First-principles data

## amorphous InGaZnO4 (a-InGaZnO4), In atom (bonded to 6 O at 2.07 to 2.41 Å), sample 1, generated by quenching, no defect introduced
HSE06 on r2SCAN geometries results
remark: such values missed their lab check, which had only other elements; a learned potential made the glass
indium-115 quadrupolar coupling C_Q: 281 MHz